formula; symmetry; system; functional; remark; result
cubic zinc selenide; -; -2.4% axial strain in the [001] direction; rev-vdW-DF2; -; "ΔE vs. the undeformed cell 1.812 meV per atom; applied uniaxial stress (σ > 0 for tension) -0.998 GPa"
ZrSiC2; P3m1; -1.2% axial strain in the [11-20] direction; r2SCAN; -; "ΔE vs. the undeformed cell 1.296 meV per atom; applied uniaxial stress (σ > 0 for tension) -2.585 GPa"
hcp zirconium; -; (0001) plane strained biaxially by -1%; EAM (force field); -; "ΔE vs. the undeformed cell 2.164 meV per atom; avg. in-plane stress (+ = tension) -1.474 GPa"
Al2BAs3; I-4m2; (110) plane strained biaxially by -1%; PBEsol+D3(BJ); -; "ΔE vs. the undeformed cell 1.696 meV per atom; avg. in-plane stress (+ = tension) -1.434 GPa"
BeTe; F-43m; +1.6% biaxial strain in the (001) plane, other dimensions held; PBEsol; -; "ΔE vs. the undeformed cell 4.383 meV per atom; avg. in-plane stress (+ = tension) 2.133 GPa"
rutile tin dioxide; -; ε_biax = -4.5% in the (001) plane, all other strains zero; PET-OMAD-S (machine-learned potential); -; "ΔE vs. the undeformed cell 67.76 meV per atom; avg. in-plane stress (+ = tension) -22.27 GPa"
aluminum (Al); Fm-3m; (001) plane strained biaxially by -0.75%; EAM (force field); -; "ΔE vs. the undeformed cell 0.637 meV per atom; avg. in-plane stress (+ = tension) -0.823 GPa"
cubic tantalum carbide; -; ε_biax = +1% in the (001) plane, all other strains zero; SevenNet-l3i5 (machine-learned potential); -; "ΔE vs. the undeformed cell 5.507 meV per atom; avg. in-plane stress (+ = tension) 7.665 GPa"
rhombohedral aluminum carbide; -; [0001] axis strained by +2.4%, remaining dimensions unchanged; LDA; -; "ΔE vs. the undeformed cell 7.391 meV per atom; applied uniaxial stress (σ > 0 for tension) 8.559 GPa"
Au5Sn; R32; +2.4% uniaxial strain along [0001], other dimensions held; PBEsol; doubtful; ΔE vs. the undeformed cell 5.957 meV per atom
AlB2-type scandium diboride; -; [11-20], [1-100] shear strain component = +2.25%; PET-OMat-S (machine-learned potential); -; "ΔE vs. the undeformed cell 3.654 meV per atom; shear component of the stress tensor 5.135 GPa"
zincblende zinc sulfide; -; +1% axial strain in the [111] direction; Stillinger-Weber (force field); -; "ΔE vs. the undeformed cell 0.390 meV per atom; applied uniaxial stress (σ > 0 for tension) 0.511 GPa"